Computed values

Crystal; Space group; Functional; Result
CuInSnSe4; #82; r²SCAN+rVV10; volume 26.3 Å³ per atom
Lu2WO6; #13; DFT-r2SCAN; "density 9.75 g/cm³; energy above competing phases -48 meV/atom; cohesive energy 7.02 eV/atom"
ZnTi2VN2; #194; DFT-r2SCAN; magnetic moment 0.00 μB per atom
Sc3Al; #194; DFT-r2SCAN; computed band gap 0.00 eV